DFT results

Within r2SCAN (VASP, unrelaxed), Sb_Si at the a-Ti0.50(Si,Ge)0.50/Si0.5Ge0.5 contact (sample 11, plane 1, site 2, neighbours: 2 Ge, 2 Si) is found to have a segregation energy from the bulk of -1.09 eV and a shift of the electron barrier of -0.565 eV.
S hopping along O-Si⁴⁺-O at a Si(001)/SiO2 interface, model B (around 22: Si-O-Si 150° and 152°) was studied in r2SCAN (VASP, on a learned potential's structure), where its formation energy relative to the atom in crystalline Si equals 1.77 eV and its migration barrier equals 0.63 eV.
the (11-22) grain boundary of Ru interstitially co-doped with O at site 2 and C at site 3 was studied in LDA (SIESTA, on a learned potential's structure, single-ζ), where its specific resistance equals 0.6832 fΩ m².
the Σ = 11 (113) boundary in copper with silicon segregated to the large-volume substitutional site was studied in PET-MAD (a learned potential), where its segregation energy per defect equals 0.292 eV, its boundary energy equals 0.786 J/m² and its excess volume equals 1.24 Å.
Ga_Si at the a-Ti0.33(Si,Ge)0.67/Si0.5Ge0.5 contact (sample 3, plane 3, site 1, neighbours: 1 Ge, 3 Si) was studied in DFT-r2SCAN, where its volume added by the dopant equals 1.61 Å³, its energy left once the dopant is taken out equals 0.00057 eV and its volume change left once the dopant is taken out, in size equals 0.23 Å³.
Al(CH3) insertion into H3SiH2Si-F was studied in MP2 (Psi4, basis: jun-cc-pV(Q+d)Z), where its binding energy of the complex equals 9.43 kJ/mol, its insertion barrier equals 5.82 kJ/mol and its reaction energy equals -200.70 kJ/mol.
the C-decorated Σ3(111) GB in Mo (interstitial position 3) was studied in LDA (CP2K, on a learned potential's structure), where its specific resistance equals 1.002 fΩ m².
Within PET-MAD (a learned potential), a Σ17(530) grain boundary in Cu with S in hole 1 is found to have a segregation energy per defect of -0.739 eV, a boundary energy of 0.589 J/m² and an excess volume of 0.627 Å.
sample 17 of the junction between amorphous Ti0.50Si0.50 and the underlying Si with one B atom in an interstice of the film (site 3, coordination shell of 3 Ti and 3 Si) was studied in PET-MAD (a learned potential, unrelaxed), where its segregation energy from the bulk equals -0.842 eV.
S_i in the a-Ti0.50(Si,Ge)0.50 layer of a contact to Si0.5Ge0.5 (site 3, coordination 3 Ti + 1 Ge + 3 Si, sample 10) was studied in a tunnelling model on HSE06 (VASP, unrelaxed), where its log10 of the contact resistivity in Ω cm² equals -9.08.
the formation of H3C–CHF–SiCl3 from CHF and H3C–SiCl3 by insertion was studied in OrbMol (a learned potential, on PBE0 structures), where its insertion barrier equals 5.97 kJ/mol, its reaction energy equals -317.93 kJ/mol and its singlet-triplet gap of the attacker equals 65.71 kJ/mol.
Within PET-MAD (a learned potential, unrelaxed), a substitutional selenium impurity at the amorphous-Co0.50Si0.50-on-Si contact (sample 2, atomic plane 2, Si site 4, first shell of 1 Co and 4 Si) is found to have a segregation energy from the bulk of -0.946 eV.
Within LDA (SIESTA, unrelaxed, basis: double-ζ polarised, transmission mesh ang: 130), a Σ11(332) grain boundary in Cu is found to have a specific resistance of 0.1827 fΩ m².
Within DFT-HSE06, As migration along the Si⁰–Si²⁺–O path at the Si(111)/SiO2 interface under -2.0% strain (model A, entry 8, Si–Si distance 2.41 Å, Si–O–Si angle 130°) is found to have a formation energy relative to the atom in crystalline Si of 2.26 eV and an energy change in the hop of 0.875 eV.
Within LDA (Quantum ESPRESSO, on a learned potential's structure), a (10-15) grain boundary in ruthenium with oxygen occupying interstitial position 1 is found to have a segregation energy per defect of -2.28 eV and a boundary energy of 0.986 J/m².
O on Re–Ir–Re(0001) under +4% strain was studied in PET-MAD (a learned potential), where its O adsorption energy at 1/4 ML equals -4.93 eV, its O adsorption energy from 1/4 to 1/2 ML equals -4.81 eV, its O adsorption energy from 1/2 to 1 ML equals -4.04 eV and its upright O vibration at 1/4 ML equals 497 cm⁻¹.